- a Ga dangling bond (backed by two As and one O) with Ge in place of the Ga near the interface of Al2O3 on cation-terminated In0.5Ga0.5As(001), 0.3 Å into the In0.5Ga0.5As from interface 2, the lower cation-terminated (001) face of In0.5Ga0.5As against Al2O3: HISS (remark: one site in one model; a hybrid's energy for a metal is a doubtful reference; not checked against measurements) passivation reaction energy (negative if exothermic) exchanging atoms with Ge and α-Ga (Fermi level at mid-gap of In0.5Ga0.5As) 1.12 eV